First-principles data

Crystal & System & Method & Remark & Result \\
\hline
Nb at the Cu/β-Si$_3$N$_4$ coincidence phase boundary, (111) plane of Cu against (0001) plane of β-Si$_3$N$_4$ & one solute atom per 0.50 nm², with Si$_3$N$_4$ strained -0.3% and -0.3% to fit a 9:1 surface-cell match at 0° rotation & r2SCAN & not checked against measurements; an idealized interface, with no sites tried inside the Si3N4; the conductor would break within itself first; the fracture surfaces are metastable; includes a transfer of charge that parted faces wouldn't have & free-surface segregation energy from a substitutional site in bulk Cu (negative if bound) (solute on the Si3N4 fracture surface) -1.60 eV \\
aluminum at a Σ = 7 (111) twist boundary in an fcc copper bicrystal & solute coverage of one atom per 1.16 nm² & r2SCAN & not checked against measurements & free-surface segregation energy from a substitutional site in bulk Cu (negative if bound) (solute at its most stable site on either fracture surface) -0.19 eV \\
Sn atom at the Cu/Ta$_2$N coincidence interface with Cu(111) parallel to Ta-terminated trigonal Ta$_2$N(0001) & one solute atom per 0.72 nm², with Ta$_2$N strained -1.2% and -1.2% to fit a 13:9 surface-cell match at 13.9° rotation & r2SCAN & not checked against measurements; an idealized interface, with no sites tried inside the Ta2N; the conductor would break within itself first & free-surface segregation energy from a substitutional site in bulk Cu (negative if bound) (solute on the Cu fracture surface) -1.51 eV \\
W impurity at the coincidence-matched Cu(111)/Ta(110) (bcc) heterointerface & solute coverage 1 atom per 0.78 nm², 14:10 coincidence cell, 10.2° rotation, Ta strained 3.1% and -2.7% & r2SCAN & not checked against measurements; an idealized interface, with no sites tried inside the Ta; the conductor would break within itself first & free-surface segregation energy from a substitutional site in bulk Cu (negative if bound) (solute on the Cu fracture surface) -0.12 eV \\
Sn at the coincidence-site interface formed by Cu(111) and 3C-SiC(-1-1-1) with C termination & one solute atom per 0.72 nm², with SiC strained -1.4% and -1.4% to fit a 13:9 surface-cell match at 13.9° rotation & r2SCAN & not checked against measurements; an idealized interface, with no sites tried inside the SiC & free-surface segregation energy from a substitutional site in bulk Cu (negative if bound) (solute on the Cu fracture surface) -1.51 eV \\
manganese at the coincidence-lattice interface of copper (111) with the nitrogen-terminated (111) face of TiN & one solute atom per 0.66 nm², with TiN strained -2.4% and -2.4% to fit a 4:3 surface-cell match at 30° rotation & r2SCAN & not checked against measurements; an idealized interface, with no sites tried inside the TiN & free-surface segregation energy from a substitutional site in bulk Cu (negative if bound) (solute on the Cu fracture surface) -0.13 eV \\
S at the coincidence interface of Cu(111) with Ti(0001) & one solute atom per 0.66 nm², matched at 4:3 surface cells, rotated by 30°, Ti strained by -0.6% and -0.6% & r2SCAN & not checked against measurements; an idealized interface, with no sites tried inside the Ti; the conductor would break within itself first & free-surface segregation energy from a substitutional site in bulk Cu (negative if bound) (solute on the Ti fracture surface) -4.30 eV \\
Ti at the coincidence-site interface formed by Cu(111) and wurtzite-type AlN(000-1) with N termination & one solute atom per 0.72 nm², with AlN strained -2.2% and -2.2% to fit a 13:9 surface-cell match at 13.9° rotation & r2SCAN & not checked against measurements; an idealized interface, with no sites tried inside the AlN; the fracture surfaces are metastable; the conductor would break within itself first; includes a transfer of charge that parted faces wouldn't have & free-surface segregation energy from a substitutional site in bulk Cu (negative if bound) (solute on the AlN fracture surface) -6.00 eV \\
Mn at the Cu(111)/TaN(0001) coincidence interface with Ta-terminated WC-type TaN & one solute atom per 0.66 nm², with TaN strained -0.6% and -0.6% to fit a 4:3 surface-cell match at 30° rotation & r2SCAN & not checked against measurements; an idealized interface, with no sites tried inside the TaN; the host has moments that may be an artifact; the conductor would break within itself first & free-surface segregation energy from a substitutional site in bulk Cu (negative if bound) (solute on the TaN fracture surface) -0.16 eV \\
Pd at the coincidence interface of Cu(111) with O-terminated α-quartz SiO2(0001) & one solute atom per 0.66 nm², matched at 4:1 surface cells, rotated by 0°, SiO2 strained by 2.8% and 2.8% & r2SCAN & not checked against measurements; an idealized interface, with no sites tried inside the SiO2; the fracture surfaces are metastable; the conductor would break within itself first; the bare oxygen-rich face may have a lower form & free-surface segregation energy from a substitutional site in bulk Cu (negative if bound) (solute on the Cu fracture surface) -0.21 eV \\
Pt at the coincidence interface of Cu(111) with Ru(0001) & one solute atom per 0.72 nm², matched at 13:12 surface cells, rotated by 16.1°, Ru strained by -2.7% and -2.7% & r2SCAN & not checked against measurements; an idealized interface, with no sites tried inside the Ru; the conductor would break within itself first & free-surface segregation energy from a substitutional site in bulk Cu (negative if bound) (solute on the Ru fracture surface) 1.13 eV \\